Simulation summary

Compound	System	Functional	Remark	Result
gaseous InH(tBu)	name: (tert-butyl)hydridoindium	ωB97M-V//ωB97X-D3(BJ)	not checked against measurements	EA_adiab 1.41 eV
gaseous TeF6	name: tellurium hexafluoride	ωB97M-V//ωB97X-D3(BJ)	-	EA_adiab 3.20 eV
gaseous NiOI	name: iodooxonickel	CCSD(T)//ωB97X-D3(BJ)	not checked against measurements	EA_adiab 3.62 eV
gaseous [LiH]2	name: lithium hydride dimer	ωB97M-V//ωB97X-D3(BJ)	not checked against measurements; the ion is at best metastable	adiabatic electron affinity including structural rearrangement of the anion -0.08 eV; anion VDE (rearranged anion structure) 0.85 eV
gaseous ZrH(NHMe)3	name: hydridotris(methylamido)zirconium	r²SCAN-D4//ωB97X-D3(BJ)	not checked against measurements; the ion is at best metastable	EA_adiab -0.18 eV; vertical detachment energy (VDE) of the anion 0.32 eV
gaseous As(CF3)3	name: tris(trifluoromethyl)arsine	r²SCAN-D4//ωB97X-D3(BJ)	not checked against measurements	EA_adiab 0.95 eV; vertical detachment energy (VDE) of the anion 2.82 eV
gaseous CH2CHCF2CF2	-	ωB97M-V//ωB97X-D3(BJ)	not checked against measurements	adiabatic EA with the anion optimized to a complex of weakly interacting fragments 1.82 eV
gaseous TiO(OH)	name: hydroxooxotitanium	PBE0-D3(BJ)//ωB97X-D3(BJ)	not checked against measurements; a ground state's spin is unsure	EA_adiab 1.17 eV
gaseous CoF(CO)2	name: dicarbonylfluorocobalt	ωB97M-V//ωB97X-D3(BJ)	not checked against measurements; unsure, as CCSD(T) disagrees; spin-contaminated	EA_adiab 1.41 eV
gaseous BCl(OH2)	name: aquachloroboron	CCSD(T)//ωB97X-D3(BJ)	not checked against measurements; the ion is at best metastable	EA_adiab 0.30 eV; vertical detachment energy (VDE) of the anion 0.60 eV
gaseous SbI2	name: antimony diiodide	PBE0-D3(BJ)//ωB97X-D3(BJ)	not checked against measurements; a ground state's spin is unsure	EA_adiab 2.14 eV
gaseous Ti(C5Me5)(OMe)2	name: dimethoxo(pentamethylcyclopentadienyl)titanium	r²SCAN-D4//ωB97X-D3(BJ)	not checked against measurements; a ground state's spin is unsure; more diffuse functions might bind the anion more; the ion is at best metastable	EA_adiab -0.05 eV; vertical detachment energy (VDE) of the anion 0.03 eV